DFT results

junction between PbHf0.25Ge0.75O3 and NaSbO3, pseudomorphic on SrGeO3(001)
functional: a dielectric-dependent hybrid with spin–orbit coupling
remark: this method failed a lab check: barrier for electrons
conduction band lineup (NaSbO3 measured from PbHf0.25Ge0.75O3): -1.01 eV

P63mc PbI2(0001) [4H polytype] on P-31m InSiTe3(0001)
functional: r2SCAN+rVV10 with HSE06 band edges
valence band lineup (PbI2 measured from InSiTe3): -1.06 eV
conduction band lineup (PbI2 measured from InSiTe3): 0.265 eV

P-3m1 MgCl2(0001) on P-421m BaTe3(101)
functional: r2SCAN+rVV10 with HSE06 band edges
valence band lineup (MgCl2 measured from BaTe3): -4.06 eV
conduction band lineup (MgCl2 measured from BaTe3): 1.56 eV

cubic RbF(100)/tetragonal BaTiO3(100) junction, fit 2
functional: r2SCAN+rVV10
work of separation: 0.628 J/m²
shortest interatomic distance across the interface: 1.90 Å
interface dipole potential: -2.01 eV

Pm-3m NiAl(110) on R-3m BaTiF6(11-20)
functional: r2SCAN+rVV10
shortest interatomic distance across the interface: 1.88 Å
interface dipole potential: 0.262 eV

cubic SrF2(110)/cubic BAs(110) junction
functional: r2SCAN+rVV10
work of separation: 0.236 J/m²
shortest interatomic distance across the interface: 3.10 Å
interface dipole potential: -0.318 eV

Mg2Pd8P (P4/mmm), (113) surface
functional: DFT-r2SCAN
work function Φ: 4.70 eV

orthorhombic Si2N2O(110)/orthorhombic BiGaO3(100) junction
functional: r2SCAN+rVV10
work of separation: 2.42 J/m²
shortest interatomic distance across the interface: 1.62 Å
interface dipole potential: 1.19 eV

hexagonal Nb5N6(0001) on cubic SrSe(100)
functional: r2SCAN+rVV10 with HSE06 band edges
remark: this method failed a lab check: a barrier's change between two metals on one substrate
Schottky barrier height for electrons: 0.118 eV
Schottky barrier height for holes: 2.82 eV

cubic PrH2(110) on hexagonal GaN(11-20)
functional: r2SCAN+rVV10 with HSE06 band edges
remark: this method failed a lab check: a barrier's change between two metals on one substrate; 4f levels left out
Schottky barrier height for electrons: 0.828 eV
Schottky barrier height for holes: 2.37 eV

InSe(0001) [P63/mmc] on SnSe(100) [Pnma]
functional: r2SCAN+rVV10 with HSE06 band edges
valence band lineup (InSe measured from SnSe): -0.944 eV
conduction band lineup (InSe measured from SnSe): -0.805 eV

hexagonal Cd(0001)/cubic Be2C(111) junction, fit 2
functional: r2SCAN+rVV10
remark: this method failed a lab check: work of separation
work of separation: 0.733 J/m²